## rhombohedral Nb2CSe2 [R-3m], (0001)-plane biaxial strain: +2%
r²SCAN results
remark: doubtful: the average over energy may be far from the value at the Fermi level itself, and can even change the other way
near-Fermi-level density of states (DOS, window half-width ≈ 0.2 eV): 0.245 states/eV per atom

## hexagonal Sn2Cu2CeLa [P-6m2]
MACE-MPA-0 (machine-learned potential) results
Voigt–Reuss–Hill shear modulus: 35.29 GPa
E_Hill: 88.07 GPa
elastic stiffness constant C11: 135.4 GPa
elastic stiffness constant C12: 42.47 GPa
elastic stiffness constant C13: 44.67 GPa
elastic stiffness constant C33: 52.35 GPa

## orthorhombic ordered Mg0.2Zn0.8Se0.8Te0.2 [Imm2]
PET-MAD-S 1.6+D3(BJ) (machine-learned potential) results
heat of formation: -0.91 eV/atom

## monoclinic CCl3F3Ge [C2/m]
DD-r²SCANH results
calculated direct gap Eg,dir: 9.298 eV

## orthorhombic Rh2Ta [Cmmm], (100)-plane biaxial strain: -0.75%
PBEsol results
near-Fermi-level density of states (DOS, window half-width ≈ 0.2 eV): 0.497 states/eV per atom
strain energy: 2.090 meV atom⁻¹
mean in-plane normal stress in the tension-positive convention: -2.958 GPa

## monoclinic C8H4N2S2 [P21/c]
HSE06+D3 results
calculated energy band gap: 3.89 eV

## rhombohedral ZnPd2Y [R-3m]
r²SCAN results
near-Fermi-level density of states (DOS, window half-width ≈ 0.2 eV): 0.456 states/eV per atom
average electron speed at the Fermi level: 6.296 10⁵ m/s
ΔE relative to Pmma: -69.76 meV atom⁻¹

## trigonal CsGeO6Cl [P312], +0.8% strain applied along the [11-20] axis
r²SCAN0 results
calculated direct gap Eg,dir: 5.420 eV